Simulation summary

Q: What does r2SCAN give for a (001) slab of Nb4O5 [#137] (7.2 Å thick film)?
A: The density of states within about 0.2 eV of the Fermi level is 0.243 states/eV per atom.